Simulation summary

When Sn-on-Ga substitutional defect near the amorphous Al$_{2}$O$_{3}$/amorphous InGa$_{3}$Zn$_{2}$O$_{8}$ heterointerface (0.7 Å from interface 1 on the amorphous InGa$_{3}$Zn$_{2}$O$_{8}$ side) is calculated with TASK (remark: one site in one model; the glass itself may hold the carrier; includes a wider rearrangement of the stack; the same calculation in HSE06 missed its lab check), the E$_{t}$ − E$_{v}$ (+1/-1), a-InGa$_{3}$Zn$_{2}$O$_{8}$ is 2.23 eV.
We ran TASK on V_O–N complex near the a-HfO$_{2}$/a-InGa$_{3}$Zn$_{2}$O$_{8}$ interface (0.1 Å from interface 2 on the amorphous HfO$_{2}$ side) (remark: one site in one model; includes a wider rearrangement of the stack; the same calculation in HSE06 missed its lab check) and found that its E$_{t}$ − E$_{v}$ (+1/-1), a-InGa$_{3}$Zn$_{2}$O$_{8}$ is 1.10 eV.